Simulation summary

According to harmonic transition-state theory on rev-vdW-DF2, BH<sub>2</sub>OC(CH<sub>3</sub>)(CHC(CH<sub>3</sub>)(O))* → BHOC(CH<sub>3</sub>)(CHC(CH<sub>3</sub>)(O))* + H* on Ru(0001) (remark: this method missed its lab check on barriers) has a log10 of the backward rate constant in site⁻¹ s⁻¹ at 300 °C and unit coverages of 10.3 and a log10 of the reaction probability per gas-surface collision at 300 °C of 0.0. According to PBE0-D3(BJ) on r²SCAN+rVV10 geometries, one HCl molecule in bridged organosilica glass (SiCOH) with 25% CH<sub>2</sub> and 75% O bridges (simulated as Si<sub>32</sub>C<sub>16</sub>O<sub>48</sub>H<sub>32</sub>) (lowest-energy site in one cell, centered 3.13 Å from the nearest atom of the pristine glass, shortest contact H–O 1.82 Å) (remark: not checked against measurements; the glass is a bond-switching model) has an E<sub>sol</sub> (vs. free gas, < 0 if bound) of -0.50 eV. At the HSE06 on r²SCAN geometries level, an O atom (bonded to 1 In, 1 Ga and 2 Zn; to 1 In and 2 Zn without the defect; 3.82 Å from the defect) at interstitial H (charge -1; as H on metal; nearest metals Zn at 1.6 Å, In at 1.8 Å, In at 3.2 Å, In at 3.4 Å and Ga at 3.5 Å) in amorphous phase of In-Ga-Zn-O with 2:1:1 cation stoichiometry (remark: such values missed their lab check; a learned potential made the glass; usually not the lowest form at this charge; includes a lasting rearrangement of the glass) shows a nuclear quadrupole coupling constant C_Q of ¹⁷O of 1.31 MHz. According to harmonic transition-state theory on optB88-vdW//rev-vdW-DF2, the conversion of hexafluoroacetylacetonate and N<sub>2</sub>H<sub>4</sub> to hexafluoroacetylacetone (enol) and NH<sub>2</sub>NH on rhodium (111) (all species adsorbed) (Hhfac: hexafluoroacetylacetone (enol), hfac: hexafluoroacetylacetonate) (remark: the same calculation in rev-vdW-DF2 missed its lab check on barriers; the saddle has no imaginary mode on a rigid slab; a lower minimum lies just before the saddle) has a log10 of the site-normalized forward rate constant in s⁻¹ at unit coverages, 200 °C of 13.0, a log10 of the site-normalized forward rate constant in s⁻¹ at unit coverages, 300 °C of 12.9 and a log10 of the site-normalized forward rate constant in s⁻¹ at unit coverages, 400 °C of 12.7. At the r²SCAN + T-matrix and Boltzmann transport level, a Co<sub>Si</sub> center in elemental silicon (Si) (charge state -1, free-carrier scattering neglected, defect concentration 1 × 10²⁰ cm⁻³) (remark: this method missed its lab check on dopants that give free carriers; rough, as its electronic state depends on the k-points; its structure depends on the supercell's size) shows a phonon thermal conductivity at 200 K of 75.6 W m⁻¹ K⁻¹, a phonon thermal conductivity at 400 K of 45.9 W m⁻¹ K⁻¹ and a phonon thermal conductivity at 600 K of 34.2 W m⁻¹ K⁻¹. At the r²SCAN+rVV10 level, wurtzite GaN with Zn on 16.7% of the cation sites and Zr on 16.7% of the cation sites (stress-free, one quasi-random Ga32Zn8Zr8N48 cell) shows a volume/cation of 24.09 Å^3, a c/a lattice parameter ratio of 1.596 and a u<sub>avg</sub> (wurtzite internal parameter) of 0.3826. At the ωB97M-V//r²SCAN+rVV10 level, AlMe2Cl adsorbed on GaN(10-10), with one NH2 on each top Ga and one H on each top N (coverage 1.01 per nm², intact) (remark: not checked against measurements) shows an adsorption energy relative to ½ [AlMe2Cl]2 of -1.30 eV. At the rev-vdW-DF2 level, the dissociation of adsorbed Pt(CO) into adsorbed Pt and CO on the Si-terminated (011) surface of PtSi (lattice parameters b < a < c) (remark: this method missed its lab check) shows a barrier height from the adsorbed reactant to the transition state of 1.52 eV. According to LAK on r²SCAN geometries, an O atom (bonded to 2 Ga and 1 Zn; 3.95 Å from the defect) at interstitial H (charge +1; as a hydroxyl; nearest metals In at 2.6 Å, Zn at 2.6 Å, Ga at 2.7 Å, In at 2.8 Å and Zn at 2.8 Å) in amorphous InGaZnO<sub>4</sub> with a low mass density of 5.24 g cm⁻³ (remark: such values missed their lab check; a learned potential made the glass) has a nuclear quadrupole coupling constant C_Q of ¹⁷O of 5.07 MHz. According to B2GP-PLYP-D3(BJ)//ωB97X-D3(BJ), the gas-phase EI fragmentation ZrF(OH) + e⁻ → [Zr(OH)]⁺ + F + 2e⁻ (remark: not checked against measurements; a ground state's spin is unsure) has a 0 K thermochemical threshold energy of 12.81 eV. At the r²SCAN+rVV10 level, the ligand transfer F* + Al(CH3)3 → CH3* + AlF(CH3)2, which hands CH3 to the added Al atom (originally bonded to 5 F) on α-AlF<sub>3</sub>(01-12) plus one AlF<sub>3</sub> unit (1.92 nm² surface cell) (remark: this method missed its lab check on barriers; a higher saddle may lie on the way; much of the barrier may be the way back from a partly reacted state; the barrier may be largely the molecule's release from another site) shows an E<sub>a</sub> from the adsorbed state of 1.54 eV, a transition-state energy vs. reactants at infinite separation of -0.42 eV, a barrier for the reverse step, starting from the adsorbed products of 2.06 eV and a largest cumulative energy rise from any state to a later one on the reaction and desorption pathway of 2.17 eV. According to transition-state theory on optB88-vdW//r²SCAN+rVV10, the reaction O-H* + MoOF4 → O-MoF4(OH)* on amorphous Ta<sub>2</sub>O<sub>5</sub> with 4.7 OH/nm² (lateral cell area 1.27 nm², under 10 Pa of gas) (remark: r2SCAN+rVV10 missed its lab check on sticking probabilities; a lower path may exist; a proton moves first, over the path's highest saddle; includes a surface proton's move; one patch of a glass that a learned potential made; other bonds change too; the slab has a lower form) has a log10 of the rate constant from the adsorbed state in s⁻¹ at 250 °C of 10.5. At the TASK level, an O vacancy near the interface of monoclinic HfO2(001) on amorphous SiO2 (1.5 Å into the monoclinic HfO2 from interface 1) (remark: one site in one model; the same calculation in HSE06 missed its lab check) shows a (+2/+1) charge transition level above the VBM of monoclinic HfO<sub>2</sub> of 3.09 eV, a (+1/0) charge transition level above the VBM of monoclinic HfO<sub>2</sub> of 3.77 eV and a (0/-1) charge transition level above the VBM of monoclinic HfO<sub>2</sub> of 5.03 eV. At the HSE06 level, a Mn<sub>i</sub> center in monoclinic gallia (remark: a lower state may be missing; a further charge may be stable; this method missed its lab check) shows a max. stable charge state q of 4 e and a q<sub>min</sub> (lowest stable charge state) of 0.00 e. According to HSE06, a Si<sub>Sb</sub> center in indium monoantimonide (InSb) (atoms exchanged with reservoirs of the pure elements) (remark: an unsure finite-size correction; not checked against measurements) has a defect formation energy E^f for a mid-gap Fermi level of 1.21 eV, a lowest-formation-energy charge state at midgap of -1 e and a formation energy (charge -1, Fermi level at VBM) of 1.39 eV. At the r²SCAN+rVV10//rev-vdW-DF2 level, the reaction Mo((CH3)3CN)2(N(CH3)2)2* → Mo(CH3C(CH2)(CH3)N)((CH3)3CN)(N(CH3)2)2* + H* on Mo(110) precovered with 1.1 (CH3)3CN per nm² (surface cell area 1.75 nm²) (remark: the same calculation in rev-vdW-DF2 missed its lab check on clean surfaces' barriers; an adsorbed state may be short-lived) shows a barrier height from the adsorbed reactant to the transition state of 0.86 eV. According to ωB97M-V//ωB97X-D3(BJ), gaseous TaCl2(NH2) (name: amidodichlorotantalum) (remark: not checked against measurements; a ground state's spin is unsure) has an anion vertical detachment energy of 1.10 eV. According to r²SCAN-D4//PBE0-D3(BJ), the gas-phase reaction TaF4I → TaF3I + F has a bond dissociation enthalpy at 298 K of 574.2 kJ/mol. At the scalar-relativistic r²SCAN level, an isolated system of one neutral lithium atom and one neutral cobalt atom (lowest state found, a positive value means Co is the positive end of the dipole) shows a permanent dipole moment (PDM) at R = 0.7 Å of 2.26 D, a permanent dipole moment (PDM) at R = 0.8 Å of 1.92 D, a permanent dipole moment (PDM) at R = 0.9 Å of 1.56 D, a permanent dipole moment (PDM) at R = 1 Å of -2.36 D, a permanent dipole moment (PDM) at R = 1.1 Å of -2.19 D and a permanent dipole moment (PDM) at R = 1.2 Å of -2.14 D. According to r²SCAN+rVV10, the 6-cation-layer α-Al<sub>2</sub>O<sub>3</sub>(11-20) slab (corundum, R-3c) in vacuum (orientation given for a 4.8 × 4.8 × 13.0 Å bulk cell, each surface carrying 1 adsorbed H<sub>2</sub>O per 36 Å²) (remark: not checked against measurements; sensitive to the arrangement of H) has a magnitude of the vacuum-level step across the film of 0.00 eV and an ionisation energy minus that of the adsorbate-free film (taken from the bulk valence band edge, mean of both sides) of -1.82 eV. According to r²SCAN-D4//ωB97X-D3(BJ), the gas-phase dissociative electron attachment e⁻ + Si(OH)3(OEt) → Si(OH)3⁻ + OEt (remark: not checked against measurements; a structure keeps a stray imaginary mode) has a 0 K thermochemical threshold energy of 3.83 eV. At the r²SCAN+rVV10 level, the band of the Hf-N stretch of N bonded to two C and Hf (mixed with the rock of CH3 bonded to N; the 2nd highest in wavenumber of 3 such; one mode per cell) at the reacting site after the step O-H* + Hf(NEtMe)4 → O-Hf(NEtMe)3* + HNEtMe on amorphous SiO<sub>2</sub> with 4.1 OH/nm² (cell area 1.5 nm²) (remark: one small patch, and a learned potential made the glass; the product may have lower forms) shows an average bond length for the stretching mode of 2.017 angstrom, a k<sub>∥</sub> (Cartesian, interatomic, along the bond) of 19.2 eV/Å² and a contrib. of named motion to band of 39 %. According to HSE06, Ir on Ga's site in CuAu-I ordered InGaAs2 (P-4m2) (net spin 0 μB at charge +2 and 1 μB at charge +1) (remark: such barriers missed their lab check, and real ones can be far lower) has an electron capture barrier from Marcus theory (initial charge state +2) of 0.30 eV, a classical h⁺ capture barrier (CCD curve crossing, q<sub>initial</sub> = +1) of 0.02 eV and a hole capture barrier from Marcus theory (initial charge state +1) of 0.02 eV. According to transition-state theory on ωB97M(2)//PBE0-D3(BJ), the gas-phase reaction TiCp(NMe2)3 + H2O → TiCp(NMe2)2(OH) + HNMe2 (remark: not checked against measurements; the barrier from the reactants' complex may be much higher) has a log10 of the pseudo-first-order rate constant in s⁻¹ at 100 Pa of co-reactant and 200 °C of -1.9, a log10 of the pseudo-first-order rate constant in s⁻¹ at 100 Pa of co-reactant and 300 °C of -1.3 and a log10 of the pseudo-first-order rate constant in s⁻¹ at 100 Pa of co-reactant and 400 °C of -0.9.